DFT results

SevenNet-0 (machine-learned potential) gives MgHgZn2Te3Se (Cm) a transverse speed of sound in a polycrystal of 1.553 km/s and an elastic Debye temperature of 165.9 K.
PBEsol predicts that NbYb6O12 (R-3, no. 148) (remark: doubtful: two programs disagree under PBEsol) has a volume of 13 Å³ per atom.
PBEsol gives Mn3Nb2Ti (P4/mmm, no. 123) (-1% uniaxial strain along [100]) a lowest optical phonon at the zone centre (negative if imaginary) of 99.23 cm⁻¹.
r²SCAN+SOC predicts that Al2GaY3N6 (P3m1, no. 156) has a hole mass (harmonic mean over directions) of 2.054 m_e.
HSE06 predicts that GaAgZr4 (I422, no. 97) (-2.4% uniaxial strain along [100]) has a calculated band gap of 0.0 eV.
r2SCAN predicts that ordered Sn0.6Ge0.2Si0.2 (R3m, no. 160) has a volume of 29 Å³ per atom.
LDA predicts that WV3 (Fm-3m, no. 225) has a density of states within about 0.2 eV of the Fermi level of 1.320 states/eV per atom and a mean Fermi velocity of 4.539 10⁵ m/s.
HSE06 gives Sr2Si3Al (P-6m2, no. 187) an elastic constant C44 of 41.65 GPa, a Poisson's ratio (Hill average) of 0.254, a longitudinal speed of sound in a polycrystal of 5.257 km/s, a transverse speed of sound in a polycrystal of 3.019 km/s and an elastic Debye temperature of 347.3 K.